DFT results

With HSE06, we obtain for a sulfur-for-oxygen substitution (site 2 of 3) in Sr2SnO4 (strontium orthostannate) (No. 138) (1 of 16 replaced) (remark: doubtful: it includes the strain energy of another functional's geometry) an energy of substitution of 3.67 eV.